Computed values

SnIn₅Ni₂Sr₂ [C2] by HSEsol → density of states within about 0.4 eV of the Fermi level 0.385 states/eV per atom
Hf2CuAg [Cmm2] by r2SCAN+rVV10+SOC → density of states within about 0.4 eV of the Fermi level 0.498 states/eV per atom
GaAl₂Zn₆V₃ [C2/m], (001)-plane biaxial strain: -1.5% by DFT (r2SCAN) → density of states within about 0.4 eV of the Fermi level 0.321 states/eV per atom, energy relative to the unstrained cell 5.881 meV/atom, mean in-plane stress, positive in tension -4.793 GPa
Ag₂Ba₂SO₃ [Fmmm] by HSEsol → density of states within about 0.4 eV of the Fermi level 0.152 states/eV per atom, highest zone-centre vibration of the computed cell 553.5 cm⁻¹
Sb₂N₄SeS₃ [Cm] by HSE06+D3(BJ) → density of states within about 0.4 eV of the Fermi level 0.281 states/eV per atom, energy of mixing from SbN2Se2 and SbN2S2 in the C2/m structure 1.509 meV/atom
Bi₂AuAgSr₂ [Cm] by r2SCAN+D4 → density of states within about 0.4 eV of the Fermi level 0.060 states/eV per atom
Sn₄S₅Te₃ [P3m1] by r2SCAN+D3(BJ) → density of states within about 0.4 eV of the Fermi level 0.234 states/eV per atom, shear modulus (Hill average) 15.74 GPa, Young's modulus (Hill average) 40.37 GPa, elastic constant C11 91.20 GPa, elastic constant C12 38.66 GPa, elastic constant C13 11.73 GPa
Zr2NiAl8 [P4/mmm] by hybrid DFT (HSE06) → density of states within about 0.4 eV of the Fermi level 0.310 states/eV per atom, shear modulus (Hill average) 68.98 GPa, Young's modulus (Hill average) 172.1 GPa, elastic constant C11 223.3 GPa, elastic constant C12 44.40 GPa, elastic constant C13 72.80 GPa
Co₆FeMnB₄ [Amm2] by DFT (PBEsol) → density of states within about 0.4 eV of the Fermi level 0.924 states/eV per atom, spin polarisation near the Fermi level -33.03 %, shear modulus (Hill average) 120.6 GPa, Young's modulus (Hill average) 314.2 GPa, highest zone-centre vibration of the computed cell 571.2 cm⁻¹, largest spin moment on one atom 2.138 μB
WTe₃Se₈ [R3̄m] by r2SCAN+SOC → density of states within about 0.4 eV of the Fermi level 0.349 states/eV per atom
A15 Nb3Pt [Pm-3n] by DFT (r2SCAN) → density of states within about 0.4 eV of the Fermi level 1.068 states/eV per atom, shear modulus (Hill average) 90.74 GPa, Young's modulus (Hill average) 239.0 GPa, elastic constant C11 402.8 GPa, elastic constant C12 125.2 GPa, elastic constant C44 67.83 GPa
Rh₂Ba₂Si₃Ge₃ [C2] by DFT (r2SCAN) → density of states within about 0.4 eV of the Fermi level 0.406 states/eV per atom, highest zone-centre vibration of the computed cell 328.9 cm⁻¹, energy of mixing from BaRhGe3 and BaRhSi3 in the I4mm structure -4.902 meV/atom
CrTiN₂ [C2/m] by DFT (PBEsol) → density of states within about 0.4 eV of the Fermi level 0.413 states/eV per atom, spin polarisation near the Fermi level -3.27 %, largest spin moment on one atom 1.999 μB
NbSrO₃ [R3̄c] by TPSS → density of states within about 0.4 eV of the Fermi level 0.262 states/eV per atom
Ta5NbC3 [Cm] by DFT (r2SCAN) → density of states within about 0.4 eV of the Fermi level 0.367 states/eV per atom, highest zone-centre vibration of the computed cell 680.3 cm⁻¹, energy of mixing from Nb2C and Ta2C in the P-31m structure -1.127 meV/atom
W₅MnSi₂ [P4̄m2] by PBEsol+SOC → density of states within about 0.4 eV of the Fermi level 0.560 states/eV per atom, energy of mixing from Mn3Si and W3Si in the Pm-3n structure 33.52 meV/atom
Al₃Ag₄ [Immm] by r2SCAN+D3(BJ) → density of states within about 0.4 eV of the Fermi level 0.231 states/eV per atom
Ru₁₀TiTa [Imm2] by TM → density of states within about 0.4 eV of the Fermi level 1.052 states/eV per atom
Cr3WSb8 [P422], -3.6% biaxial strain in the (110) plane by optB88-vdW → density of states within about 0.4 eV of the Fermi level 0.640 states/eV per atom, spin polarisation near the Fermi level 22.85 %, largest spin moment on one atom 2.895 μB
Co4Si3Ge5 [P-43m] by DFT (PBEsol) → density of states within about 0.4 eV of the Fermi level 0.456 states/eV per atom, highest zone-centre vibration of the computed cell 310.4 cm⁻¹, energy of mixing from CoSi2 and CoGe2 in the Fm-3m structure 38.63 meV/atom
V₄SiTe₈ [F4̄3m] by PBEsol+SOC → density of states within about 0.4 eV of the Fermi level 0.550 states/eV per atom, largest spin moment on one atom 1.019 μB, largest orbital moment on one atom, in size 0.002 μB
Co₂VNbTi₈ [I4/mmm], (001)-plane biaxial strain: +3% by MS-B86bl → density of states within about 0.4 eV of the Fermi level 1.534 states/eV per atom
InCo₃C [Pm3̄m] by r2SCAN+rVV10 (remark: doubtful: a missing or small moment may come from starting with too little spin, or none) → density of states within about 0.4 eV of the Fermi level 0.789 states/eV per atom
PdPt₂ [Fmmm] by DFT (LDA) → density of states within about 0.4 eV of the Fermi level 1.548 states/eV per atom
V5NbC2N4 [Amm2], on the lattice of Ta5NbC2N4 by AM05 → density of states within about 0.4 eV of the Fermi level 0.429 states/eV per atom
PbSnS₄ [I422] by DFT (LDA) → density of states within about 0.4 eV of the Fermi level 0.065 states/eV per atom
Zn₂AlFe₉ [P3̄m1] by DFT (LDA) → density of states within about 0.4 eV of the Fermi level 0.979 states/eV per atom, spin polarisation near the Fermi level -10.81 %, largest spin moment on one atom 2.264 μB
Ru₃CoMo₄W₂ [Amm2] by r2SCAN+rVV10 → density of states within about 0.4 eV of the Fermi level 0.744 states/eV per atom, spin polarisation near the Fermi level -17.71 %, largest spin moment on one atom 1.923 μB
ZrTa₂N₃ [P6₃/mmc], using the Ta₂NbN₃ cell parameters by hybrid DFT (HSE06) → density of states within about 0.4 eV of the Fermi level 0.263 states/eV per atom
NiRh₂LaB [P4/mmm] by HSE12 → density of states within about 0.4 eV of the Fermi level 0.134 states/eV per atom
A15 AlMo₃ by DFT (LDA) → density of states within about 0.4 eV of the Fermi level 0.419 states/eV per atom
Y₂SiS [C2/m] by DFT (r2SCAN) → density of states within about 0.4 eV of the Fermi level 0.205 states/eV per atom, highest zone-centre vibration of the computed cell 306.7 cm⁻¹